[DFT (PBE)] Al4SiTe4 [I-4]: volume = 30.1 Å³ per atom
[DFT (r2SCAN)] TlAgTe [Pnma]: density = 8.54 g/cm³, energy above competing phases = -11 meV/atom, cohesive energy = 2.67 eV/atom
[r2SCAN+rVV10] Pb3O2(OH)2 [P-421c]: magnetic moment = 0.00 μB per atom
[DFT (r2SCAN)] YbCuBi [P63mc]: magnetic moment = 0.00 μB per atom
[r2SCAN+rVV10] Li5Tl2Pb4 [Immm]: density = 8.59 g/cm³, energy above competing phases = 34 meV/atom, cohesive energy = 2.53 eV/atom, states at Fermi level = 0.34 per eV per atom
[r2SCAN+rVV10] Si2TeO7 [P-1]: magnetic moment = 0.00 μB per atom
[r2SCAN, from the optical spectrum] Y2MgZn2 [I4/mmm], wavelength: 250, thickness: 10: plasma energy of the free electrons = 3.54 eV
[DFT (r2SCAN)] potassium tetraselenotungstate [Pnma]: electronic permittivity = 5.04
[the Bethe-Salpeter equation (on r2SCAN's bands)] K3(BH4)2Cl [P-3m1]: binding energy of the lowest singlet exciton by the Bethe-Salpeter equation = 1.797 eV, height of the first bright exciton above the lowest singlet = 0.000 meV, total oscillator strength of the first bright exciton = 3.22 per nm³, best-polarised oscillator strength of the first bright exciton = 4.8 per nm³, height of the lowest singlet exciton above the lowest triplet = 248.8 meV
[hybrid DFT (HSE06)] ZnSnTeO6 [P312]: volume = 11.8 Å³ per atom
[DFT (r2SCAN)] thallium(I) arsenate [Imm2]: electronic permittivity by r2SCAN = 5.04
[DFT (r2SCAN)] ScRhPd2H2 [I4/mmm]: computed band gap = 0.00 eV
[crystal optics for second-harmonic generation (r2SCAN's bands, shifted to HSE06's gap)] chalcopyrite lithium aluminum telluride, wavelength: 1064: birefringence at 1064 nm = 0.059, shortest phase-matched harmonic = 806 nm
[an optimally tuned hybrid (PBE-based)] Ruddlesden–Popper Li2SrNb2O7 [I4/mmm]: tuned share of exact exchange at short range = 22.5 %, spread of the Wannier function that it's tuned on = 1.25 Å²
[DFT (r2SCAN)] Eu2CuO4 [I4/mmm]: largest atomic moment = 5.95 μB, magnetisation = 0.00 T, lead of parallel spins over the best other order = -17 meV per magnetic atom
[r2SCAN+rVV10 with independent particles and r2SCAN+rVV10's gap, where absorption reaches 1 per μm] InAlSb2 [R3m]: photon energy at which absorption reaches 1 per μm = 1.09 eV